Computed values

crystal; space group; system; functional; remark; result
tetragonal SrAu2Ag2; I4/mmm; Pd_{Ag}, 1 out of 10; LDA; -; density of states within about 0.4 eV of the Fermi level 0.323 states/eV per atom
monoclinic Ca4IrCu; C2/c; -; optB88-vdW; -; density of states within about 0.4 eV of the Fermi level 0.537 states/eV per atom
α-Pa; -; Zr_{Pa}, 1 out of 32; PBEsol; -; density of states within about 0.4 eV of the Fermi level 2.280 states/eV per atom
cubic V3Al; Pm-3n; Nb_{Al}, 1 out of 8; r2SCAN+D3(BJ)-ATM; -; density of states within about 0.4 eV of the Fermi level 1.278 states/eV per atom
tetragonal CaIrFeGe2; I-4m2; -; r2SCAN+rVV10; -; "density of states within about 0.4 eV of the Fermi level 0.549 states/eV per atom; spin polarisation near the Fermi level -13.07 %; largest spin moment on one atom 2.778 μB"
Nb3MoN4; P-6m2; neutral N vacancy (next to 6 Nb), 32-atom cell; PBEsol; -; density of states within about 0.4 eV of the Fermi level 0.429 states/eV per atom
orthorhombic Au8CuIn2; Immm; -; HISS; -; density of states within about 0.4 eV of the Fermi level 0.250 states/eV per atom
tetragonal Sr2AgCu3Sb4; P-4m2; -; TM; -; density of states within about 0.4 eV of the Fermi level 0.319 states/eV per atom
hexagonal Hf3Ti2In3; P63/mcm; Hf_{Ti}[0], 32-atom supercell; MS-PBEl; -; density of states within about 0.4 eV of the Fermi level 0.988 states/eV per atom
tetragonal Mg2La2Sb2O; I4/mmm; -; TM; -; density of states within about 0.4 eV of the Fermi level 0.455 states/eV per atom
monoclinic Pt4AuSn; P21/m; Ag_{Pt} (next to 1 Au, 10 Pt and 1 Sn), 1 out of 16; LDA; -; density of states within about 0.4 eV of the Fermi level 0.512 states/eV per atom
orthorhombic BaZn2AlGa4; Immm; -; PBEsol; -; density of states within about 0.4 eV of the Fermi level 0.284 states/eV per atom
CaMnFeSi2; I-4m2; -; r²SCAN; -; "density of states within about 0.4 eV of the Fermi level 0.469 states/eV per atom; spin polarisation near the Fermi level -14.63 %; largest spin moment on one atom 2.698 μB"
monoclinic Mg2Pd3AuZn10; Cm; -; HSE06; -; "density of states within about 0.4 eV of the Fermi level 0.250 states/eV per atom; energy of mixing from MgPd2Zn5 and MgAu2Zn5 in the Immm structure 0.853 meV/atom"
hexagonal Mg14NiSn; P-6m2; V_{Mg}[0] (next to 10 Mg and 2 Ni), 32-atom supercell; LDA; -; density of states within about 0.4 eV of the Fermi level 0.377 states/eV per atom
orthorhombic MnCr2WO8; Cmmm; -; r²SCAN; -; "density of states within about 0.4 eV of the Fermi level 0.235 states/eV per atom; spin polarisation near the Fermi level 97.43 %; largest spin moment on one atom 3.136 μB"
Y3IrAl3SnGe; P3; neutral C interstitial, 27-atom cell; vdW-DF3-opt2; -; density of states within about 0.4 eV of the Fermi level 0.354 states/eV per atom
tetragonal MgV2O4; I41/amd; Bi_{V}, 1 out of 8; vdW-DF-cx; -; "density of states within about 0.4 eV of the Fermi level 0.658 states/eV per atom; spin polarisation near the Fermi level 4.95 %; net spin moment of the cell 1.744 μB; largest spin moment on one atom 1.614 μB"
trigonal InBi4Te7; P-3m1; W_{Bi} (site 1 of 2), x_W = 8.33%; rev-vdW-DF2; -; density of states within about 0.4 eV of the Fermi level 0.203 states/eV per atom
TaSn2S3Se3; Cm; -; LDA; doubtful: the average over energy may be far from the value at the Fermi level itself, and can even change the other way; density of states within about 0.4 eV of the Fermi level 0.281 states/eV per atom
tetragonal Ta4NbW11; P-4m2; Hf_{W} (site 2 of 7), x_Hf = 4.55%; optPBE-vdW; -; density of states within about 0.4 eV of the Fermi level 0.544 states/eV per atom
WMo2Cr; P4mm; Re substituting for W, 1 in 8; WC; -; density of states within about 0.4 eV of the Fermi level 0.724 states/eV per atom
orthorhombic Ni2InTe; Pbcm; -; optPBE-vdW; -; density of states within about 0.4 eV of the Fermi level 0.588 states/eV per atom
rhombohedral SrNiCuZn; R3m; -; PBEsol; -; density of states within about 0.4 eV of the Fermi level 0.500 states/eV per atom